With DFT-PBEsol, we obtain for an yttrium-for-zirconium substitution (YZr) in a sheet of ZrSeTe (8.33% Y substitution) an electronic density of states near the Fermi level (within about 0.4 eV) of 0.209 states/eV per atom.

Calculations on SnSiGeO₆ [#1] with SevenNet-l3i5 (machine-learned potential) yield a compression modulus of 30 GPa.

With DFT (LDA), we obtain for a Li₂PdGa(1 1 0) slab [#216] (d_slab = 12.8 Å) a work function φ of 3.95 eV.

Calculations on a SiGe(112̄0) slab [#187] (9.8 Å film with H-terminated surfaces) with DFT-PBE yield a CBM depth below vacuum of 3.33 eV.